Simulation summary

| Compound | Case | Theory | Remark | Infrared intensity per cell for polarization perpendicular to the surface [km/mol] |
|---|---|---|---|---|
| Si(001)-2×1 with adsorbed H on all spectator sites | band of the wag of SiH2 bonded to Cl and Ge (one mode per cell) at the reacting site after the step SiH2Cl2(g) → SiH2Cl* + Cl* (at the two atoms of one dimer (bare Si and bare Ge)), cell covering 2.4 square nanometres | rev-vdW-DF2 | not checked against measurements; the product may have lower forms | 140 |
| α-cristobalite SiO2(101) with 4.9 single silanols per nm² | band of the skeletal bend at CH bonded to two C and Hf (the lower in wavenumber of 2 such; 2 modes per cell) at the reacting site after the step O-H* + Hf(MeCp)2Me(OMe) → O-Hf(MeCp)2(OMe)* + CH4, 1.6 nm² cell | rev-vdW-DF2 | not checked against measurements; the product may have lower forms | 0.7 |